First-principles data

| Crystal | Case | Theory | Remark | Result |
|---|---|---|---|---|
| TiO2:P,N (rutile, 1 P_Ti + 1 N_O in 8 f.u.) | space group P1, lowest-energy configuration sampled, fully relaxed at zero pressure, a ≤ b in the parent rutile frame | r2SCAN+rVV10 | not checked against measurements; undoped rutile TiO2 comes out much too soft; includes local shifts around the defects | average polar shift of Ti in the a direction 0.008 Å; average Ti polar off-centering along b 0.022 Å; site-averaged Ti polar displacement δc 0.018 Å |
| perovskite SrTiO3 with 2 Y substituting for Ti and 1 O vacancy per 8 formula units | lowest-energy config. found, stress = 0, SG P1, pseudocubic a ≤ b ≤ c | DFT (PBEsol) | not checked against measurements; omits the quantum motion that keeps real SrTiO3 non-polar; includes local shifts around the defects | average polar shift of Ti in the a direction 0.078 Å; average Ti polar off-centering along b 0.018 Å; site-averaged Ti polar displacement δc 0.082 Å |
| BaTiO3 crystallized in a perovskite lattice | epitaxial (110) film, in-plane biaxial strain of +2%, monoclinic Cm, pseudocubic a ≤ b | DFT (PBEsol) | not checked against measurements | average polar shift of Ti in the a direction 0.119 Å; average Ti polar off-centering along b 0.120 Å; site-averaged Ti polar displacement δc 0.153 Å |
| rutile-type TiO2 | (100) film strained 50% of the way to the lattice of IrO2, space group P42nm, the ideal rutile cell's axes | DFT-LDA | not checked against measurements; functionals give different space groups; undoped rutile TiO2 comes out much too soft | average polar shift of Ti in the a direction 0.000 Å; average Ti polar off-centering along b 0.000 Å; site-averaged Ti polar displacement δc 0.103 Å |
| (In, Ta) co-doped SrTiO3 perovskite (1 In and 1 Ta on Ti sites per 8 f.u.) | lowest-energy config. found, stress = 0, SG P1, pseudocubic a ≤ b ≤ c | DFT (PBEsol) | not checked against measurements; functionals give different space groups; omits the quantum motion that keeps real SrTiO3 non-polar; includes local shifts around the defects | average polar shift of Ti in the a direction 0.031 Å; average Ti polar off-centering along b 0.038 Å; site-averaged Ti polar displacement δc 0.110 Å |
| rutile-phase TiO2 doped substitutionally with 1 Dy in place of Ti and interstitially with 1 H per 8 formula units | space group P1, lowest-energy configuration sampled, fully relaxed at zero pressure, a ≤ b in the parent rutile frame | DFT-LDA | not checked against measurements; undoped rutile TiO2 comes out much too soft; includes local shifts around the defects | average polar shift of Ti in the a direction 0.068 Å; average Ti polar off-centering along b 0.043 Å; site-averaged Ti polar displacement δc 0.010 Å; P_ion (formal charges) 14.8 μC/cm2 |
| Pb-doped rutile TiO2 with 1 Pb replacing Ti and 1 O vacancy per 16 formula units | lowest-energy arrangement identified, zero stress, space group Cm (No. 8), axes of the ideal rutile cell with a ≤ b | DFT (PBEsol) | not checked against measurements; the rutile cell is partly reconstructed; the rutile cell can't hold a distortion that may lower it; undoped rutile TiO2 comes out much too soft; includes local shifts around the defects | average polar shift of Ti in the a direction 0.008 Å; average Ti polar off-centering along b 0.008 Å; site-averaged Ti polar displacement δc 0.044 Å |
| rutile TiO2 with 1 Ca for Ti and 1 O vacancy in 12 formula units | lowest arrangement found, stress-free, space group Pm, the ideal rutile cell's axes a ≤ b | DFT-LDA | not checked against measurements; the rutile cell is partly reconstructed; the rutile cell can't hold a distortion that may lower it; functionals disagree on whether it's polar; undoped rutile TiO2 comes out much too soft; includes local shifts around the defects | average polar shift of Ti in the a direction 0.001 Å; average Ti polar off-centering along b 0.001 Å; site-averaged Ti polar displacement δc 0.068 Å |
| rutile TiO2 with 1 B for Ti and 1 Ta for Ti in 8 formula units | lowest arrangement found, stress-free, space group P1, the ideal rutile cell's axes a ≤ b | DFT (PBEsol) | not checked against measurements; undoped rutile TiO2 comes out much too soft; includes local shifts around the defects | average polar shift of Ti in the a direction 0.004 Å; average Ti polar off-centering along b 0.006 Å; site-averaged Ti polar displacement δc 0.054 Å |
| anatase TiO2:Er (2 Er replacing Ti, 1 O vacancy, 16-formula-unit cell) | most stable arrangement identified, P1 cell fully relaxed at 0 GPa, ideal anatase axis convention with a ≤ b | r2SCAN+rVV10 | not checked against measurements; the anatase cell is probably only metastable; functionals disagree on whether it's polar; includes local shifts around the defects | average polar shift of Ti in the a direction 0.014 Å; average Ti polar off-centering along b 0.006 Å; site-averaged Ti polar displacement δc 0.008 Å |
| (Pb, H) co-doped anatase TiO2 (1 Pb_Ti + 2 H_i in 8 f.u.) | most stable arrangement identified, P2 cell fully relaxed at 0 GPa, ideal anatase axis convention with a ≤ b | r2SCAN+rVV10 | not checked against measurements; includes local shifts around the defects | average polar shift of Ti in the a direction 0.029 Å; average Ti polar off-centering along b 0.029 Å; site-averaged Ti polar displacement δc 0.000 Å; P_ion (formal charges) 3.5 μC/cm2 |
| (N, F) co-doped rutile TiO2 with 1 N and 1 F on O sites in 16 formula units | lowest arrangement found, stress-free, space group Fmm2, the ideal rutile cell's axes a ≤ b | DFT-LDA | not checked against measurements; functionals disagree on how polar it is; undoped rutile TiO2 comes out much too soft; includes local shifts around the defects | average polar shift of Ti in the a direction 0.012 Å; average Ti polar off-centering along b 0.012 Å; site-averaged Ti polar displacement δc 0.000 Å |
| SrTiO3 (perovskite, 4 f.u. cell, 1 Zr in place of Ti) | P1 phase, (110) film, biaxial strain of -2%, a ≤ b in pseudocubic notation | DFT-LDA | not checked against measurements; for one orientation of the dopants; omits the quantum motion that keeps real SrTiO3 non-polar; includes local shifts around the defects | average polar shift of Ti in the a direction 0.048 Å; average Ti polar off-centering along b 0.040 Å; site-averaged Ti polar displacement δc 0.003 Å |
| SrTiO3 (perovskite, 4 f.u. cell, 3 Ba in place of Sr) | lowest arrangement found, (001) film clamped to the lattice of SrMoO3, space group Pm, pseudocubic axes a ≤ b | r2SCAN+rVV10 | not checked against measurements; for one orientation of the dopants; omits the quantum motion that keeps real SrTiO3 non-polar; includes local shifts around the defects | average polar shift of Ti in the a direction 0.073 Å; average Ti polar off-centering along b 0.073 Å; site-averaged Ti polar displacement δc 0.116 Å |
| Al-doped rutile TiO2 with 2 Al replacing Ti and 1 O vacancy per 16 formula units | lowest arrangement found, (110) film at -2% biaxial strain, space group Fmm2, the ideal rutile cell's axes a ≤ b | DFT (PBEsol) | not checked against measurements; the rutile cell can't hold a distortion that may lower it; for one orientation of the dopants; undoped rutile TiO2 comes out much too soft; includes local shifts around the defects | average polar shift of Ti in the a direction 0.001 Å; average Ti polar off-centering along b 0.001 Å; site-averaged Ti polar displacement δc 0.000 Å; P_ion (formal charges) 0.8 μC/cm2 |
| anatase TiO2 with 1 Mg for Ti and 2 Sb for Ti in 8 formula units | lowest arrangement found, stress-free, space group P2, the ideal anatase cell's axes a ≤ b | DFT (PBEsol) | not checked against measurements; includes local shifts around the defects | average polar shift of Ti in the a direction 0.010 Å; average Ti polar off-centering along b 0.010 Å; site-averaged Ti polar displacement δc 0.000 Å; P_ion (formal charges) 1.3 μC/cm2 |
| Al-doped rutile TiO2 with 2 Al replacing Ti and 1 O vacancy per 8 formula units | lowest-energy config. found, (100) film, ε_biaxial = -1%, SG P1, ideal rutile a, b, c axes | DFT-LDA | not checked against measurements; undoped rutile TiO2 comes out much too soft; includes local shifts around the defects | average polar shift of Ti in the a direction 0.031 Å; average Ti polar off-centering along b 0.029 Å; site-averaged Ti polar displacement δc 0.037 Å; P_ion (formal charges) 10.6 μC/cm2 |
| Ruddlesden-Popper Sr3Ti2O7 with 4 Sr replaced by Ba per 2 formula units | lowest arrangement found, stress-free, space group Fmm2, the ideal Ruddlesden-Popper cell's axes a ≤ b | DFT (PBEsol) | not checked against measurements; functionals disagree on whether it's polar; includes local shifts around the defects | average polar shift of Ti in the a direction 0.057 Å; average Ti polar off-centering along b 0.057 Å; site-averaged Ti polar displacement δc 0.000 Å |
| a (111) superlattice of perovskite SrTiO3 and LaScO3 | 3 and 1 cation planes in turn, stress-free, space group P1, pseudocubic axes a ≤ b ≤ c | DFT (PBEsol) | not checked against measurements; omits the quantum motion that keeps real SrTiO3 non-polar | average polar shift of Ti in the a direction 0.041 Å; average Ti polar off-centering along b 0.038 Å; site-averaged Ti polar displacement δc 0.037 Å |
| TiO2:La,F (rutile, 2 La_Ti + 2 F_O in 8 f.u.) | space group P1, lowest-energy configuration sampled, fully relaxed at zero pressure, a ≤ b in the parent rutile frame | DFT (PBEsol) | not checked against measurements; the rutile cell is partly reconstructed; undoped rutile TiO2 comes out much too soft; includes local shifts around the defects | average polar shift of Ti in the a direction 0.033 Å; average Ti polar off-centering along b 0.006 Å; site-averaged Ti polar displacement δc 0.019 Å; P_ion (formal charges) 6.3 μC/cm2 |
| Ruddlesden-Popper Sr2TiO4 with 1 K_Sr + 1 Ta_Ti in a supercell of 4 formula units | lowest arrangement found, stress-free, space group Pmm2, the ideal Ruddlesden-Popper cell's axes a ≤ b | DFT-LDA | not checked against measurements; includes local shifts around the defects | average polar shift of Ti in the a direction 0.000 Å; average Ti polar off-centering along b 0.000 Å; site-averaged Ti polar displacement δc 0.028 Å; P_ion (formal charges) 2.7 μC/cm2 |
| perovskite SrTiO3 with 1 La for Sr and 1 Al for Ti in 4 formula units | lowest arrangement found, (111) film at -2% biaxial strain, space group P1, pseudocubic axes a ≤ b ≤ c | r2SCAN+rVV10 | not checked against measurements; for one orientation of the dopants; omits the quantum motion that keeps real SrTiO3 non-polar; includes local shifts around the defects | average polar shift of Ti in the a direction 0.004 Å; average Ti polar off-centering along b 0.003 Å; site-averaged Ti polar displacement δc 0.006 Å |
| perovskite CaTiO3 with 4 Ca replaced by La and 4 Ti by Al in a supercell of 8 formula units | one special quasirandom structure, stress-free, space group P1, pseudo-cubic axes ordered a ≤ b ≤ c | DFT-LDA | not checked against measurements; the perovskite cell's tilts and polarity may come from its cation order; includes local shifts around the defects | average polar shift of Ti in the a direction 0.000 Å; average Ti polar off-centering along b 0.024 Å; site-averaged Ti polar displacement δc 0.018 Å; P_ion (formal charges) 0.8 μC/cm2 |
| perovskite SrTiO3 with 1 Hf for Ti in 4 formula units | (001) film at -1% biaxial strain, space group P1, pseudocubic axes a ≤ b | DFT (PBEsol) | not checked against measurements; functionals give different space groups; for one orientation of the dopants; omits the quantum motion that keeps real SrTiO3 non-polar; includes local shifts around the defects | average polar shift of Ti in the a direction 0.017 Å; average Ti polar off-centering along b 0.017 Å; site-averaged Ti polar displacement δc 0.090 Å |
| Sc-doped rutile TiO2 with 2 Sc replacing Ti and 1 O vacancy per 8 formula units | most stable configuration found, (101)-oriented film pseudomorphic on SnO2, P1 symmetry, axes of the ideal rutile cell | DFT-LDA | not checked against measurements; undoped rutile TiO2 comes out much too soft; includes local shifts around the defects | average polar shift of Ti in the a direction 0.059 Å; average Ti polar off-centering along b 0.059 Å; site-averaged Ti polar displacement δc 0.001 Å; P_ion (formal charges) 7.4 μC/cm2 |
| perovskite SrTiO3 with 1 Ti replaced by Al and 1 O by F in a supercell of 8 formula units | lowest-energy config. found, stress = 0, SG P1, pseudocubic a ≤ b ≤ c | r2SCAN+rVV10 | not checked against measurements; its symmetry isn't settled; omits the quantum motion that keeps real SrTiO3 non-polar; includes local shifts around the defects | average polar shift of Ti in the a direction 0.002 Å; average Ti polar off-centering along b 0.001 Å; site-averaged Ti polar displacement δc 0.071 Å |
| perovskite BaTiO3 with 2 Y for Ba and 1 Ba vacancy in 8 formula units | lowest arrangement found, stress-free, space group P4mm, pseudocubic axes a ≤ b ≤ c | r2SCAN+rVV10 | not checked against measurements; functionals give different forms of the perovskite cell; includes local shifts around the defects | average polar shift of Ti in the a direction 0.000 Å; average Ti polar off-centering along b 0.000 Å; site-averaged Ti polar displacement δc 0.306 Å |
| rutile TiO2 with 2 Sc for Ti and 2 F for O in 8 formula units | lowest arrangement found, stress-free, space group P1, the ideal rutile cell's axes a ≤ b | r2SCAN+rVV10 | not checked against measurements; undoped rutile TiO2 comes out much too soft; includes local shifts around the defects | average polar shift of Ti in the a direction 0.026 Å; average Ti polar off-centering along b 0.022 Å; site-averaged Ti polar displacement δc 0.103 Å |
| rutile-type TiO2 | (110) film clamped to the lattice of RuO2, space group Cmm2, the ideal rutile cell's axes a ≤ b | r2SCAN+rVV10 | not checked against measurements; undoped rutile TiO2 comes out much too soft | average polar shift of Ti in the a direction 0.000 Å; average Ti polar off-centering along b 0.000 Å; site-averaged Ti polar displacement δc 0.150 Å |
| coherent, periodic (001) multilayer of perovskite-phase SrTiO3 and SrHfO3 | 1 and 1 cation planes in turn, stress-free, space group Pc, pseudocubic axes a ≤ b | r2SCAN+rVV10 | not checked against measurements; its symmetry isn't settled; omits the quantum motion that keeps real SrTiO3 non-polar | average polar shift of Ti in the a direction 0.097 Å; average Ti polar off-centering along b 0.097 Å; site-averaged Ti polar displacement δc 0.005 Å |
| anatase TiO2 with 2 Al for Ti and 1 Mo for Ti in 8 formula units | lowest arrangement found, stress-free, space group Cm, the ideal anatase cell's axes a ≤ b | r2SCAN+rVV10 | not checked against measurements; includes local shifts around the defects | average polar shift of Ti in the a direction 0.000 Å; average Ti polar off-centering along b 0.017 Å; site-averaged Ti polar displacement δc 0.034 Å; P_ion (formal charges) 1.7 μC/cm2 |
| rutile-phase TiO2 doped substitutionally with 1 Al in place of Ti and interstitially with 1 H per 8 formula units | lowest-energy configuration found, (110) film epitaxially strained to MoO2, space group P1, axes of the ideal rutile cell with a ≤ b | DFT (PBEsol) | not checked against measurements; undoped rutile TiO2 comes out much too soft; includes local shifts around the defects | average polar shift of Ti in the a direction 0.055 Å; average Ti polar off-centering along b 0.023 Å; site-averaged Ti polar displacement δc 0.035 Å; P_ion (formal charges) 13.7 μC/cm2 |